Simulation summary

At the r2SCAN+rVV10 level, SiMeCl3 adsorbed on amorphous Al2O3 with 7.2 OH per nm² (coverage 0.90 per nm², intact) (remark: one small patch, and a learned potential made the glass; the surface is metastable, as it has a lower form; at best metastable, as a reacted form is lower in r2SCAN+rVV10; a bond of the surface opens) shows a d_min(Si_ads-O_surf) of 1.73 Å, a shortest H-bond distance r(H···Cl), surface O-H donor of 2.38 Å, a largest change in Si-Cl bond length on adsorption of 0.323 Å, a largest change in Si-C bond length on adsorption of 0.015 Å and a largest change in C-H bond length on adsorption of -0.004 Å.
At the r2SCAN+rVV10 level, SiCl₄ on hydroxylated wz-ZnO(0001) with 5.6 nm⁻² bridging OH (molecular adsorbate, areal density 0.92 nm⁻²) (remark: the slab has an unscreened polarization field; at best metastable, as a reacted form is lower in r2SCAN+rVV10; a bond of the surface opens) shows a d_min(Si_ads-O_surf) of 1.69 Å, a shortest H-bond distance r(H···Cl), surface O-H donor of 2.33 Å and a largest change in Si-Cl bond length on adsorption of 0.214 Å.
According to rev-vdW-DF2, SiH2(NMe2)2 adsorbed on Ru(0001), with a quarter layer of O in hcp hollows (2×2) (molecular adsorbate, areal density 0.99 nm⁻²) (remark: at best metastable, as a reacted form is lower in r2SCAN+rVV10; a bond of the surface opens) has a d_min(Si_ads-O_surf) of 1.66 Å.
According to r2SCAN+rVV10, SiF2 adsorbed on α-quartz SiO2(0001) with 9.7 geminal silanols per nm² (coverage 0.70 per nm², intact) has a d_min(Si_ads-O_surf) of 2.04 Å, a shortest H-bond distance r(H···F), surface O-H donor of 1.71 Å and a largest change in Si-F bond length on adsorption of 0.064 Å.
At the r2SCAN+rVV10 level, SiH4 adsorbed on bare RuO2(110) (coverage 0.85 per nm², intact) (remark: the slab's magnetism is unchecked; the slab's magnetism is probably much exaggerated; at best metastable, as a reacted form is lower in r2SCAN+rVV10) shows a d_min(Si_ads-O_surf) of 1.82 Å, a d_min(H_ads-Ru_surf) of 1.75 Å and a largest change in Si-H bond length on adsorption of 0.190 Å.